First-principles data

With ωB97X-D3(BJ), we obtain for gaseous Pt(CH3C(O)O)(CH3)3 a μ of 0.41 D.
With rev-vdW-DF2, we obtain for gaseous Gd(bipy)(S2CNEt2)3 (from the crystal with space group P21/c, 4 formula units per primitive cell) a μ of 5.16 D, a mean Gd-S bond length of 2.832 Å and a mean Gd-N bond length of 2.548 Å.